Task: estimate the r²SCAN result for SrPtF6 (R-3m).
Answer: net spin moment 0.00 Bohr magnetons per atom

Q: What does r²SCANh give for HgSO4 (C2)?
A: The net spin moment is 0.00 Bohr magnetons per atom.

Task: estimate the r²SCAN+rVV10 result for ScSiTe3 (R-3).
Answer: net spin moment 0.00 Bohr magnetons per atom

Q: What does HSE give for stannite Cu2ZnSiS4 (I-42m)?
A: The net spin moment is 0.00 Bohr magnetons per atom.

Q: What does r²SCAN give for Zr5MnTl3 (P6_3/mcm)?
A: The net spin moment is 0.00 Bohr magnetons per atom.

Q: What does r²SCAN give for orthorhombic SiS2?
A: The net spin moment is 0.00 Bohr magnetons per atom.

Task: estimate the GGA-PBE result for Ruddlesden–Popper antiperovskite Li7O2Br3.
Answer: net spin moment 0.00 Bohr magnetons per atom

Task: estimate the GGA-PBE result for TiCuB (Cmcm).
Answer: net spin moment 0.00 Bohr magnetons per atom